DFT results

Si2CN4 (Aea2), interstitial Ru; r2SCAN; Bader charge of the Ru atom (defect charge +3): 1.27 e; Bader charge of the Ru atom (defect charge +1): 0.86 e; Bader charge of the Ru atom (defect charge 0): 0.81 e; Bader charge of the Ru atom (defect charge -2): 0.66 e; Bader charge of the Ru atom (defect charge -3): 0.73 e; Bader charge of the Ru atom (defect charge -4): 0.68 e